First-principles data

compound  symmetry  theory  result
Dy4O4Se3  Amm2  r2SCAN meta-GGA  atomic volume 17.9 Å³/atom
Y5InSe4  I4/m  r2SCAN+rVV10  CIE L* 68; CIELAB a* 1; b* value 4; C* (CIELAB color) 4